First-principles data

According to PBE0-D3(BJ), the gas-phase reaction CH3NH2 → CH2NH2 + H (remark: not checked against measurements) has a ΔH_298K of reaction of 370.0 kJ mol⁻¹ and a reaction entropy at 298 K and 1 bar of 117 J/(mol K). According to CCSD(T)//ωB97X-D3(BJ), the gas-phase reaction SiCl(CH3)3 + Si(OH)(NH2)3 → Si(CH3)3(OSi(NH2)3) + HCl (second reactant: a molecular model of a silanol on nitride; surface modeled: silicon nitride) (remark: not checked against measurements) has a 298 K reaction enthalpy of -17.1 kJ mol⁻¹. According to ωB97M-V//ωB97X-D3(BJ), the gas-phase insertion TiF4 + SiH2 → Ti(SiH2F)F3 (remark: this method missed its lab check on transition metals' reaction enthalpies) has a 298 K reaction enthalpy of -145.8 kJ mol⁻¹, a free enthalpy of reaction Δ_rG at 100 °C and 1 bar of -98.6 kJ mol⁻¹, a free enthalpy of reaction Δ_rG at 200 °C and 1 bar of -85.0 kJ mol⁻¹, a free enthalpy of reaction Δ_rG at 300 °C and 1 bar of -71.4 kJ mol⁻¹ and a free enthalpy of reaction Δ_rG at 400 °C and 1 bar of -57.8 kJ mol⁻¹. At the PBE0-D3(BJ)//ωB97X-D3(BJ) level, the gas-phase reaction HfCp2Cl2 + SiH(OSiH3)3 → Hf(Si(OSiH3)3)Cp2Cl + HCl (second reactant: a molecular model of a hydride; surface modeled: silica) (remark: not checked against measurements) shows a 298 K reaction enthalpy of 140.0 kJ mol⁻¹. According to CCSD(T)//PBE0-D3(BJ), the gas-phase reaction As(nPr)3 → AsH(nPr)2 + propene (remark: not checked against measurements) has a ΔH_298K for the reaction of 98.4 kJ mol⁻¹. At the PW6B95-D3(BJ)//ωB97X-D3(BJ) level, the abstraction reaction ZnCl2 + SiH3 → ZnCl + SiH3Cl in the gas phase shows a 298 K reaction enthalpy of -33.6 kJ mol⁻¹. According to optB88-vdW//PBE0-D3(BJ), the gas-phase reaction WO2F → WO2 + F has a ΔH_298K of reaction of 607.3 kJ mol⁻¹. At the PBE0-D3(BJ) level, the gas-phase reaction Rh(OAc)3 + H2 → RhH(OAc)2 + AcOH (remark: not checked against measurements) shows a ΔH_298K for the reaction of 11.2 kJ mol⁻¹ and a reaction entropy at 298 K and 1 bar of 59 J/(mol K). At the ωB97M-V//PBE0-D3(BJ) level, the gas-phase reaction Se(OiPr)2 → SeH(OiPr) + Me2CO (remark: not checked against measurements) shows a ΔH_298K for the reaction of 5.9 kJ mol⁻¹, a ΔG_rxn at 298 K and 1 bar of -53 kJ mol⁻¹, a ΔG_rxn at 500 K and 1 bar of -95 kJ mol⁻¹ and a ΔG_rxn at 700 K and 1 bar of -136 kJ mol⁻¹. According to CCSD(T)//ωB97X-D3(BJ), the vapor-phase conversion of AlF3 and SiH2I2 into AlF2I and SiH2FI by exchange of ligands (remark: not checked against measurements) has a 298 K reaction enthalpy of -15.8 kJ mol⁻¹. According to ωB97M-V//PBE0-D3(BJ), the gas-phase reaction ZnH(NEt2) → ZnH2 + EtN=CHMe (remark: not checked against measurements) has a ΔH_298K for the reaction of 94.2 kJ mol⁻¹, a ΔG_rxn at 298 K and 1 bar of 48 kJ mol⁻¹, a ΔG_rxn at 500 K and 1 bar of 16 kJ mol⁻¹ and a ΔG_rxn at 700 K and 1 bar of -17 kJ mol⁻¹. According to ωB97M-V//ωB97X-D3(BJ), the gas-phase reaction CH3C(O)OH + SiF(OSiH3)3 → HF + Si(OSiH3)3(OC(O)(CH3)) (second reactant: a molecular model of a fluoride; surface modeled: silica) (remark: not checked against measurements) has a 298 K reaction enthalpy of 35.4 kJ mol⁻¹, a free enthalpy of reaction Δ_rG at 100 °C and 1 bar of 50.3 kJ mol⁻¹, a free enthalpy of reaction Δ_rG at 200 °C and 1 bar of 53.9 kJ mol⁻¹, a free enthalpy of reaction Δ_rG at 300 °C and 1 bar of 57.3 kJ mol⁻¹ and a free enthalpy of reaction Δ_rG at 400 °C and 1 bar of 60.5 kJ mol⁻¹.